Simulation summary

formula & symmetry & method & result \\
\hline
CaLa$_{3}$Ir & P$\bar{1}$, no. 2 & r2SCAN & C24 -3.5 GPa; C25 -0.1 GPa; C26 4.0 GPa; C34 3.3 GPa; C35 3.0 GPa; C36 -0.2 GPa \\
GdRu$_{2}$P$_{2}$ & I4/mmm, no. 139 & r2SCAN & C11 340 GPa; C12 133 GPa; C13 90.1 GPa; C33 208 GPa; C44 95.9 GPa; C66 158 GPa \\
RbPuP$_{2}$S$_{7}$ & P2$_{1}$/c, no. 14 & r2SCAN & C11 30.0 GPa; C12 13.6 GPa; C13 10.9 GPa; C22 34.0 GPa; C23 14.4 GPa; C33 60.7 GPa \\
Zn$_{2}$MnTa$_{2}$O$_{8}$ & C2/c, no. 15 & r²SCAN+U & C44 71.2 GPa; C55 46.4 GPa; C66 29.8 GPa; C15 2.1 GPa; C25 -2.7 GPa; C35 -1.4 GPa \\
Zr$_{2}$Cr$_{4}$Al$_{3}$C$_{3}$ i-MAX phase & - & r2SCAN & C44 129 GPa; C55 129 GPa; C66 137 GPa; C15 -1.6 GPa; C25 -4.2 GPa; C35 -2.1 GPa \\
BaCaCuS$_{3}$ & C2/m, no. 12 & r2SCAN & C44 24.9 GPa; C55 6.2 GPa; C66 36.0 GPa; C15 7.0 GPa; C25 3.0 GPa; C35 8.9 GPa \\
Ba$_{2}$PtAuIn$_{4}$ & Amm2, no. 38 & r2SCAN & C11 78.7 GPa; C12 46.2 GPa; C13 26.8 GPa; C22 88.6 GPa; C23 37.2 GPa; C33 56.4 GPa \\
ZrSe$_{2}$ (zirconium(IV) selenide) & P2$_{1}$/m, no. 11 & r2SCAN & C11 95.8 GPa; C12 50.2 GPa; C13 47.9 GPa; C22 99.8 GPa; C23 33.4 GPa; C33 153 GPa \\
RuB (ruthenium monoboride) & Immm, no. 71 & r2SCAN & C11 452 GPa; C12 178 GPa; C13 143 GPa; C22 634 GPa; C23 194 GPa; C33 690 GPa \\
C$_{18}$H$_{16}$O$_{4}$S$_{2}$ & P$\bar{1}$, no. 2 & r²SCAN+rVV10 & C24 -0.5 GPa; C25 0.7 GPa; C26 0.4 GPa; C34 -1.5 GPa; C35 6.7 GPa; C36 -0.6 GPa \\
In2SiO5 & Pnnm & r2SCAN & C44 43.6 GPa; C55 37.5 GPa; C66 66.4 GPa \\
SrIn2Al2 & I4/mmm & r2SCAN & C11 70.8 GPa; C12 44.7 GPa; C13 27.0 GPa; C33 111 GPa; C44 28.6 GPa; C66 23.7 GPa \\
RbCuPS4 & I4/mcm & r²SCAN+rVV10 & C11 26.6 GPa; C12 5.0 GPa; C13 6.4 GPa; C33 102 GPa; C44 2.9 GPa; C66 3.9 GPa \\
NbCoRhPt & Pmmm, no. 47 & r2SCAN & C44 147 GPa; C55 194 GPa; C66 140 GPa \\
SrLaCuGe$_{3}$ & Fmmm, no. 69 & r2SCAN & C44 44.1 GPa; C55 53.6 GPa; C66 47.7 GPa \\
Au$_{2}$InAsSe$_{4}$ & P1, no. 1 & r²SCAN+rVV10 & C24 22.3 GPa; C25 -0.3 GPa; C26 -0.7 GPa; C34 7.1 GPa; C35 -0.8 GPa; C36 4.0 GPa \\